Simulation summary

1. Be2Cl3I [Cm, monoclinic]: HISS calculated largest gap near E_F 6.998 eV, calculated gap between the highest occupied and lowest unoccupied levels 6.998 eV